Computed values

MACE-MPA-0 (machine-learned potential) gives SnPbSTe [Pm] (1 + 1 superlattice) an elastic Debye temperature of 140.2 K.
DFT (LDA) gives V3Ni [Pm-3n] (remark: doubtful) a density of states within about 0.4 eV of the Fermi level of 1.244 states/eV per atom.
DFT-PBEsol predicts that KInOSe [Pmm2] has a formation energy of -1.07 eV/atom.
rVV10 gives an atomically thin sheet of SnBiSbTe₄ (remark: doubtful) an ionization potential of 5.24 eV.
DFT (r2SCAN) gives NiB [Pnma] a density of states within about 0.4 eV of the Fermi level of 0.378 states/eV per atom.
RPBE predicts that ordered Rb₀.₅K₀.₅Cl [P4/mmm] (SL with (m, n) = (1, 1)) has a shear modulus (Hill average) of 6.48 GPa, a Young's modulus (Hill average) of 16.96 GPa, a Poisson's ratio (Hill average) of 0.309, a longitudinal speed of sound in a polycrystal of 3.078 km/s, a transverse speed of sound in a polycrystal of 1.619 km/s and an elastic Debye temperature of 168.3 K. In the lab, Rb0.5K0.5Cl (alloy, rock salt, Fm-3m) shows a shear modulus of 8.34 GPa (300 K, Hill average from single-crystal constants, resonance), a Poisson's ratio of 0.288 (300 K, Hill average from single-crystal constants, resonance), a longitudinal speed of sound of 3.393 km/s (300 K, Hill average from single-crystal constants, resonance), a transverse speed of sound of 1.851 km/s (300 K, Hill average from single-crystal constants, resonance) and a Debye temperature of 191 K (300 K, from elastic constants, Hill average from single-crystal constants, resonance).
DFT-PBE predicts that PtNiZn₂ [Pmmm] has a density of 11.90 g/cm³, a mean distance to the nearest neighbour of 2.595 Å, a lattice constant a of 2.816 Å, a lattice constant b of 3.424 Å, a lattice constant c of 5.563 Å and a mean distance from Pt to its 12 nearest neighbours of 2.708 Å.
DFT (LDA) gives hexagonal CdTe an electron effective mass of 0.04 m_e. In the lab, CdTe (zincblende, F-43m) shows an electron mass of 0.11 m_e (300 K).